Crystal & System & Theory & Remark & Ga 2p binding energy relative to the average for gallium in the defect-free film [eV] \\
\hline
low-density amorphous InGaZnO4 (4.75 g/cm³) & Ga atom (neighbours O at 1.73, 1.79 and 1.81 Å; nearest metal Ga at 2.96 Å; 2.45 Å from the defect) at an O vacancy (charge +2; the missing O was bonded to 1 In and 1 Ga; nearest metals In at 2.4 Å, Ga at 2.5 Å, In at 3.0 Å, Ga at 3.3 Å and Zn at 3.3 Å) & LAK ΔSCF on r2SCAN geometries & not checked against measurements; a learned potential made the glass; includes a lasting rearrangement of the glass; without the cell's charged background, about 0.2 eV higher per unit of positive charge & 1.01 \\